First-principles data

Formula	Symmetry	Theory	Remark	Energy of mixing from Ba5Bi2O2 and Ca5Bi2O2 in the P4/mmm structure [meV/atom]
Ba₂Ca₃Bi₂O₂	P4̄m2, #115	MACE-MPA-0 (machine-learned potential)	doubtful: the cell and its end members may not have kept one structure	52.30